DFT results

trigonal CdMgAsCl(11-20) slab [P3m1, trigonal], 6.6 Å film by PET-OMAD-S (machine-learned potential) -> surface energy 0.3 J/m²
Hf2ZrSe2S3Te, sheet by LDA -> ionization potential 5.4 eV
trigonal Ti3CN2 [P-3m1, trigonal], O replacing N (O_{N}), 1 in 8 by SevenNet-0 (machine-learned potential) -> substitution energy -1.7 eV
Ga3Te2Se, Cl replacing Te (Cl_{Te}) (site 4 of 4) in a sheet, 1 in 12 by PBEsol+D3 -> calculated widest gap near the Fermi level 1.482 eV, calculated gap between filled and empty levels 0.000 eV